Crystal & Space group & Theory & Volumetric mass density [g/cm^3] & ⟨d$_{NN}$⟩ [Å] & a [Å] & Cell length b [Å] & Lattice constant c [Å] & Angle between the a and c axes of the conventional cell [degrees] \\
\hline
SrMgAg2AlIn & C2/m & r2SCAN meta-GGA & 5.489 & 2.837 & 17.20 & 4.637 & 8.043 & 117.7 \\